First-principles data

## Al2CuPtAg2 (space group C2)
HSE03+SOC results
computed band-gap energy: 0.00 eV

## NbHfAsP (space group P63mc)
LDA results
computed band-gap energy: 0.00 eV

## InPd9Sb2 (space group P-3m1), lattice parameters set to Ni9InSb2 values
r²SCAN results
computed band-gap energy: 0.00 eV

## In3SbS3 (space group Cm)
rMS-RPBEl results
remark: doubtful: it includes the strain energy of another functional's geometry
E_f: -0.33 eV atom⁻¹

## YPtPdIn (space group F-43m)
PET-OMat-S (machine-learned potential) results
longitudinal wave velocity of the polycrystalline aggregate: 3.554 km/s
shear sound speed (polycrystalline): 1.239 km/s
Debye temperature from elastic wave velocities: 155.4 K

## CsPbAlCl6 (space group P312)
mBJ results
remark: doubtful
directionally averaged hole effective mass (harmonic mean): 8.785 m_0

## ZrSc2N (space group Immm)
PET-OMAD-S (machine-learned potential) results
atomic volume: 17.6 Å3/atom

## Al3AsSb2 (space group Imm2)
PBEsol results
E_f: -0.21 eV atom⁻¹

## Mg2Si2P3Bi (space group C2)
PBEsol+D3 results
directionally averaged hole effective mass (harmonic mean): 0.253 m_0

## NbZnF6 (space group P312), at 5 gigapascals
PBEsol results
remark: without LO-TO splitting
ω_max(Γ): 618 cm⁻¹

## Al2PAsO8 (space group Cmmm)
RPA@r2SCAN results
E_f: -2.43 eV atom⁻¹

## MoZn3O6 (space group R-3)
LDA results
directionally averaged hole effective mass (harmonic mean): 2.832 m_0